Calculations on an O atom (bonded to 1 In and 2 Ga; 3.58 Å from the defect) at an O vacancy holding two H (charge 0; as two H on metals; the missing O was bonded to 2 In and 2 Zn; nearest metals Zn at 1.8 Å, Zn at 2.0 Å, In at 2.2 Å, Ga at 3.4 Å and Ga at 3.5 Å) in amorphous InGaZnO4 quenched at 270 K/ps with LAK on r2SCAN geometries (remark: such values missed their lab check; a learned potential made the glass; includes a lasting rearrangement of the glass) yield a nuclear quadrupole coupling constant C_Q of ¹⁷O of 3.96 MHz.
Calculations on the Al vacancy on the Al/Ru-terminated (112) surface of Os2Al3-type Ru2Al3 (most stable termination, unreconstructed) with PBEsol + transition-state theory with r2SCAN vibrations (remark: the same calculation in r2SCAN missed its lab check on pure metals' adatoms; this ideal face wouldn't be stable in equilibrium; uses lower magnetic states in which it wasn't relaxed) yield a log10 of the single-defect diffusivity transverse to [-110] in cm² s⁻¹ at 300 °C of -17.0, a log10 of the surface mass-transport diffusivity δD (cm³/s) at 100 °C across [-110], stoichiometric crystal of -50.8, a log10 of the surface mass-transport diffusivity δD (cm³/s) at 300 °C across [-110], stoichiometric crystal of -36.0 and a log10 of the surface mass-transport diffusivity δD (cm³/s) at 400 °C across [-110], stoichiometric crystal of -31.9.
Calculations on the reaction [C4H9O3P]H* + Hf(MeCp)2Me(OMe) → [C4H9O3P]Hf(MeCp)2(OMe)* + CH4 (Hf(MeCp)2Me(OMe) = methoxo(methyl)bis(methylcyclopentadienyl)hafnium) at a full inhibitor layer of butylphosphonic acid (bound by BuPO3H2 + OH* → PC4H10O3* + H2O; 3.4 per nm²), less one molecule per cell, on amorphous SiO2 surface with an OH density of 4.1 nm⁻² (in-plane cell area 1.45 nm²) with HSE06-D3(BJ)//r2SCAN+rVV10 (remark: not checked against measurements; one patch of a glass that a learned potential made; the slab has a lower form) yield an energy of the adsorbed products relative to the separated reactants of -2.22 eV and a reaction energy including product desorption, relative to the separated reactants of -2.02 eV.
With ωB97M-V//ωB97X-D3(BJ), we obtain for the gas-phase dissociation AlCl(OEt)⁺ → Al(OEt) + Cl⁺ (remark: not checked against measurements) a 0 K dissociation energy of 8.75 eV.
With harmonic transition-state theory on rev-vdW-DF2, we obtain for Ru–F bond scission in RuF* to give Ru* and F* on O-modified Ru(0001) (11.8 O adatoms per nm²) (slab cell with a surface area of 1.02 nm²) (remark: this method missed its lab check on clean surfaces' barriers; the products may have a lower form, or attract) a log10 of the reverse rate constant in s⁻¹ at 300 °C, per site at unit coverages of 13.1.
With ωB97M-V//r2SCAN+rVV10, we obtain for the ligand transfer F* + SiBr4 → Br* + SiFBr3, which hands Br to the added Al atom (originally bonded to 5 F) on α-AlF3(01-12) decorated with a single added AlF3 unit (1.92 nm² slab cell) (remark: not checked against measurements) an E_ads before reaction (negative = bound) of -0.72 eV, a reaction energy with products still adsorbed, relative to the separated reactants of -0.49 eV and an energy of the separated products relative to the separated reactants, in the most stable surface configuration found of -0.22 eV.
Calculations on the reaction CH3NH* → CH3N* + H* on Si-terminated hexagonal MoSi2(10-11) with optB88-vdW//rev-vdW-DF2 (remark: the same calculation in rev-vdW-DF2 missed its lab check) yield an Ea from the adsorbed reactant of 1.24 eV.
Calculations on Mo(CO)6 adsorbed on a full inhibitor layer of methanesulfonic acid (bound by MeSO3H + OH* → CH3SO3* + H2O; 3.6 per nm²), less one molecule per cell, on amorphous Al2O3 surface with an OH density of 7.2 nm⁻² (in-plane cell area 1.11 nm²) with rev-vdW-DF2//r2SCAN+rVV10 (remark: not checked against measurements; one patch of a glass that a learned potential made; the slab has a lower form) yield a molecular ΔE_ads (negative for binding) of -0.52 eV.
Calculations on HCO on the (110) surface of molybdenum precovered with 8.9 chlorine atoms per nm² (slab cell with a surface area of 1.12 nm²) with rev-vdW-DF2 (remark: this method missed its lab check on clean surfaces) yield an energy of formation from CH4(g), H2O(g) and H2(g) of 1.69 eV and a change in adsorption energy relative to the clean surface (positive = weaker binding) of 1.50 eV.
With B3LYP-D4/C-PCM, we obtain for the intermediate in the aqueous cleavage of the Si-H bond of Si(GeH3)2(SiH3)-H (a cluster model of SiGe) by water (3 further explicit waters, in pure water, associative path; at this point: adduct) a length of the Si–H bond to the leaving group of 1.491 angstrom, a length of the new Si-O bond of 1.842 angstrom and a ∠(new ligand–central atom–leaving group) of 93 °.
Calculations on the gas-phase reaction Ba(NEtMe)2 → BaH(NEtMe) + MeN=CHMe with transition-state theory on ωB97M-V//PBE0-D3(BJ) (remark: not checked against measurements; the saddle lies below the separated products) yield a log10(k∞/s⁻¹) at 200 °C of 2.7, a log10(k∞/s⁻¹) at 300 °C of 5.5 and a log10(k∞/s⁻¹) at 400 °C of 6.8.
With r2SCAN-D4//ωB97X-D3(BJ), we obtain for the gas-phase dissociative electron attachment e⁻ + TaCl4(dmae) → TaCl4⁻ + dmae (dmae: 2-dimethylaminoethoxo) (remark: not checked against measurements; the double hybrid and the other functionals disagree; a ground state's spin is unsure) a thermochemical threshold at 0 K of 2.94 eV.
With r2SCAN + T-matrix and Boltzmann transport, we obtain for vanadium substituting for aluminum in wurtzite AlN (charge q = 0, 2S = 2, n_def = 1×10²⁰ cm⁻³) (remark: this method missed its lab check; leaves out scattering by the defect's spin or reorientation) a lattice thermal conductivity perpendicular to the c axis at 300 K of 196 W/m·K and a κph(300 K) along c of 184 W/m·K.
Calculations on the O vacancy in TaN(001)/m-HfO2(001)/TaN(001) (1.9 Å from the terminating plane of the electrode at interface 2, local bonding 2 Hf + 1 Ta, density per area 7.5×10¹³ cm⁻²) with r2SCAN (remark: one site in one model; includes another atom's leaving its site; unstable Bader basins) yield a defect-induced gain in Bader electrons of the electrode of 0.94.
With CCSD(T)//ωB97X-D3(BJ), we obtain for the gas-phase dissociative ionization e⁻ + TiF2(NMe2) → TiF2 + NMe2⁺ + 2 e⁻ (remark: not checked against measurements; a ground state's spin is unsure; the ion is taken intact, though it has a lower isomer) a thermochemical threshold at 0 K of 12.86 eV.
Calculations on dissociation of H from adsorbed AlH3(N(CH3)3), leaving AlH2(N(CH3)3)* with H* also adsorbed, on the Al-terminated (100) facet of RuAl with optB88-vdW//rev-vdW-DF2 (remark: this method puts whole depositions too far uphill) yield a reaction energy for separately adsorbed reactants and products of 0.63 eV.
With r2SCAN+rVV10, we obtain for the reaction IiPr → C9H15N2* + H* (by C-H scission, on the surface's metal atoms; IiPr = 1,3-diisopropylimidazol-2-ylidene) on bare TiN(100) (1.16 nm² cell) a dTS(C–H) of the bond cleaved in the reaction of 1.62 angstrom, a lower bound on ν_imag of the transition state of 964 1/cm and a ZPE correction to the transition-state energy, relative to the separated reactants of -0.17 eV.
With r2SCAN with semicore states, we obtain for an O atom (bonded to 2 In, 1 Ga and 1 Zn at 1.98 to 2.20 Å) in amorphous In-Ga-Zn oxide (In:Ga:Zn = 3:1:1) (defect-free, quenched sample 1) (remark: such values missed their lab check; a learned potential made the glass) a nuclear quadrupole coupling constant C_Q of ¹⁷O of -1.61 MHz.
With transition-state theory on rev-vdW-DF2//r2SCAN+rVV10 (no better than guessing on published processes), we obtain for the initial uptake of tricarbonyl(trimethylenemethane)ruthenium after the inhibitor aniline (100 Pa; a full layer wherever it stays) on clean Pt(111) compared with amorphous SiO2 with an OH density of 4.1 nm⁻² (under 10 Pa of precursor) (remark: this method missed its lab check on sticking probabilities; first steps on ideal surfaces, not a film's selectivity; one patch of a glass that a learned potential made; the limits are for a further step that takes 1 s or no time; the reference surface relaxed to a lower form; the slab has a lower form; this approach missed its lab check on selectivity) a lower limit of log10 of the uptake-rate ratio Pt(111)/SiO2 at 350 °C of 7.5 and an upper limit of log10 of the uptake rate on Pt(111) over that on SiO2 at 350 °C of 11.6.
With r2SCAN+rVV10, we obtain for the reaction HfCp(NMe2)3 → C11H22HfN3* + H* (by C-H scission; HfCp(NMe2)3 = (cyclopentadienyl)tris(dimethylamido)hafnium) at a full inhibitor layer of trimethoxy(propyl)silane (bound by Si(nPr)(OMe)3 → SiC5H13O2* + CH2O* + ½ H2; 2.0 per nm²) on bare W(110) (1.48 nm² cell) (remark: the inhibitors move aside, over an unknown barrier) a r‡(C–H) for the reacting atoms of 1.70 angstrom, a r‡(H–W) for the reacting atoms of 1.84 angstrom and a r‡(C–W) for the reacting atoms of 2.71 angstrom.
With PBE0-D3(BJ), we obtain for the gas-phase reaction Lu(OiPr)3 → LuH(OiPr)2 + Me2CO a magnitude of the imaginary frequency at the transition state of 125 1/cm, an internuclear distance of the partially broken C-H bond in the activated complex of 2.512 angstrom, an internuclear distance of the partially broken Lu-O bond in the activated complex of 2.246 angstrom and a length of the incipient Lu-H bond at the first-order saddle point of 2.000 angstrom.
With r2SCAN ΔSCF on r2SCAN+rVV10 geometries, we obtain for a Hf atom (in C11H13Hf; bonded to 11 C, and to O of the surface) of the adsorbed product of the step O-H* + HfCp2Me2 → O-Hf(C5H5)2Me* + CH4 on hydroxylated monoclinic HfO2(-111), with 2.3 terminal OH and 2.3 bridging OH per nm² (coverage 0.76 per nm²) (remark: its lab check passed, but had no case like this; its calibration, in a metal, may not carry over; the product may have lower forms; less sure for a transition metal in a compound) a Hf 4f7/2 core-level binding energy (CLBE, from the surface's pre-adsorption vacuum level, aligned to one measured peak) of 20.67 eV.
Calculations on CoHCl* dissociation to CoCl* + H* at the (0001) surface of cobalt with r2SCAN+rVV10//rev-vdW-DF2 (remark: the same calculation in rev-vdW-DF2 missed its lab check) yield an Ea from the adsorbed reactant of 0.06 eV.
With ωB97M-V/C-PCM//B3LYP-D4 with no outer waters and a literature proton hydration energy, we obtain for the aqueous equilibrium [Ga(H2O)6]³⁺ ⇌ [Ga(OH)(H2O)5]²⁺ + H⁺ (remark: the same calculation in ωB97M-V/SMD missed its lab check) a pKa value at 25 °C of -11.5.
With r2SCAN on PBEsol geometries, we obtain for randomly placed interstitial B atoms in Ta (Im-3m) (12.0 per 100 lattice sites) an approximate relative contribution of tantalum to the PDOS at EF of 99 % and an approximate relative contribution of boron to the PDOS at EF of 1 %.
Calculations on a chlorine interstitial (Cl_i) in Pb2ZrTiO6 (lead zirconium titanium oxide) (R3m) with DD-RSH-CAM (remark: this charge state isn't settled) yield a nearest-neighbour Cl–Ti distance, charge state -1 of 2.44 angstrom.
With r2SCAN, we obtain for amorphous indium gallium zinc oxide (In:Ga:Zn = 2:1:1 in atomic ratio) with interstitial hydrogen (q = -1, hydroxyl site: O coordinated by Zn (1.97 Å), In (2.23 Å), In (2.30 Å), next O 1.78 Å away from H) (remark: a learned potential made the glass; this method's wavenumbers just missed their lab check) an O-H stretching frequency in the harmonic approximation of 3281 1/cm, a length of the O–H bond of 0.987 angstrom and a Bader charge of the hydrogen atom of 0.62 e.
With r2SCAN, we obtain for an O atom (neighbours Ga at 1.84 Å (which has 4 O), In at 2.13 Å (5 O), In at 2.23 Å (5 O); 2.42 Å from the defect) at interstitial H (charge -1; as H on metal; nearest metals In at 1.9 Å, In at 2.0 Å, In at 2.4 Å, Ga at 2.7 Å and Ga at 3.2 Å) in In-Ga-O in the amorphous phase (In:Ga at. ratio 2:1) (remark: not checked against measurements; a learned potential made the glass; usually not the lowest form at this charge; without the cell's charged background, about 0.2 eV higher per unit of positive charge; with the core hole its sign may differ) an initial-state contribution to the O 1s binding energy shift from the average over O atoms in the defect-free film of -0.84 eV and an initial-state contribution to the O 1s binding energy shift, referenced to the same atom with no defect present of -0.71 eV.
Calculations on IrF6 on CH3/Ir(111) at a precoverage of 5.8 CH3/nm² (slab cell with a surface area of 1.03 nm²) with rev-vdW-DF2 yield a net adsorbate charge (Bader partitioning of the electron density) of -1.32 e, a ΔWF on adsorption of 1.76 eV and a top harmonic vibrational frequency of the adsorbed species of 622 1/cm.
With LAK on r2SCAN geometries, we obtain for an O atom (bonded to 1 In, 1 Ga and 1 Zn at 1.81 to 2.10 Å) in In-Ga-Zn oxide (amorphous, 2:2:1 metal atomic ratio) (pristine structure from quench run 2) (remark: such values missed their lab check; a learned potential made the glass; the sign means little, as η is near 1) a nuclear quadrupole coupling constant C_Q of ¹⁷O of -4.90 MHz.
With CCSD(T)//ωB97X-D3(BJ), we obtain for gaseous RuMeF3 (name: trifluoro(methyl)ruthenium) (remark: not checked against measurements; a ground state's spin is unsure) a vertical ionization potential of 10.16 eV, a vertical electron affinity (VEA) of 2.15 eV and an electron affinity (adiabatic) of 3.25 eV.
Calculations on an O atom (bonded to C, and to Al of the surface) of intact adsorbed COS on bare NiAl(110) (coverage 1.08 per nm²) with RPBE ΔSCF on r2SCAN+rVV10 geometries (remark: its lab check passed, but had no case like this; at best metastable, as a reacted form is lower) yield a BE(O 1s) relative to the Fermi edge with single-line experimental calibration of 530.78 eV.